First-principles data

| crystal | symmetry | case | theory | remark | result |
|---|---|---|---|---|---|
| MgO4Ru | P2/c, no. 13 | (0 0 1) slab, thickness t = 5.0 Å | HSE06 | - | ionization energy 6.88 eV |
| Fe4Pd4Ni | I4/mmm | (100) surface, 8.0 Å film | HSE06 | - | highest spin moment of any atom 3.476 μB |
| PdSn2 | Fm-3m | neutral Sn-on-Pd antisite, 24-atom cell | HSE06 | doubtful | density of states N(E) averaged over approximately EF ± 0.4 eV 0.425 states/eV per atom |
| Rh4Zn2SnSi | P4/mmm | neutral C interstitial, 32-atom cell | rev-vdW-DF2 | - | density of states N(E) averaged over approximately EF ± 0.4 eV 0.324 states/eV per atom |